- Ti6CrSb2 (space group Amm2, #38), under uniaxial strain of -1% in the [001] direction: DFT-r2SCAN electronic DOS in a window of about ±0.2 eV centered on the Fermi energy 0.945 states/eV per atom
- Na2H4InO4I (space group P4/nmm, #129): DFT (LDA) (remark: doubtful: it includes the strain energy of another functional's geometry) ΔHf -1.47 eV per atom
- Y4Ir3Au (space group P4/mmm, #123): PET-OMat-S (machine-learned potential) atomic volume 20.9 Å^3/atom
- Ni3CuIn2 (space group P3m1), on the lattice of Au3CuIn2: DFT-PBEsol (remark: doubtful: a control may not isolate what it is meant to, or may not be quite as described) net magnetization 0.05 Bohr magnetons per atom
- CsCN (space group R3m, #160): DFT-HSE06 crystal density 3.361 g/cc, average nearest-neighbor distance 1.867 Å, unit-cell parameter a 5.870 Å, unit cell dimension c 7.895 Å, average distance from the Cs site to its 8 nearest neighbors 3.441 Å [measured: CsCN (Pm-3m): density 3.34 g/cm³]
- RbIrSbO6 (space group P312, #149): DFT-HSE06 calculated VBM–CBM gap 1.26 eV
- inverse Heusler Mn2CoSi (space group F-43m, #216): PBEsol+SOC electronic DOS in a window of about ±0.2 eV centered on the Fermi energy 0.773 states/eV per atom, largest single-site spin moment (m_max) 2.518 μ_B, maximum on-site orbital magnetic moment (absolute value) 0.025 μ_B
- SbTeSe3 (space group P21/m, #11), P = 3 GPa: OFR2 (remark: doubtful: the cell's symmetry or starting geometry may have kept it from a lower structure) electronic DOS in a window of about ±0.2 eV centered on the Fermi energy 0.356 states/eV per atom